Crystal  Space group  System  Method  Remark  Result
RbK2LaBr6  #146  -  DFT (PBEsol)  -  volume per atom 40.5 Å3/atom
eta-AuSn4  Ccce  +1.6% uniaxial strain along [100], other dimensions held  DFT (PBEsol)  -  density of states within about 0.2 eV of the Fermi energy 0.461 states/eV per atom; σ (uniaxial, tension positive) 1.429 GPa
Ti3Ge  #221  -  DFT (r2SCAN)  -  ρ 5.625 g/cm³; average nearest-neighbor distance 2.826 Å; length of lattice vector a 3.997 Å; avg. NN distance at the Ti site (12 neighbors) 2.826 Å
Zr4P3N  Pm-3m  -  DFT (PBEsol)  -  bulk modulus B0 162 GPa
ScGa2Al2N5  #160  +1% biaxial strain in the (0001) plane, other dimensions held  DFT (PBEsol)  -  softest optical mode frequency at q = 0 (negative if unstable) 67.10 cm-1
WZrS2Se2  P3m1  -  rVV10  without LO-TO splitting  ω_max(Γ) 365 cm-1
V4N2AsSb  P-6m2  -  LAK  -  volume per atom 12.8 Å3/atom
MnIn  #221  -  DFT-LDA  not the ground state  volume per atom 15.6 Å3/atom